| Compound | Space group | Theory | Modulus of rigidity (Hill average) [GPa] | VRH Young's modulus [GPa] | Poisson's ratio (Voigt–Reuss–Hill average) | Longitudinal sound velocity v_l (polycrystalline) [km/s] | Isotropic aggregate V_S [km/s] | Debye temperature (elastic) [K] |
|---|---|---|---|---|---|---|---|---|
| Rb₃La₃S₃Te₂Se | Cm, no. 8 | SevenNet-0 (machine-learned potential) | 13.65 | 35.03 | 0.283 | 3.226 | 1.776 | 179.7 |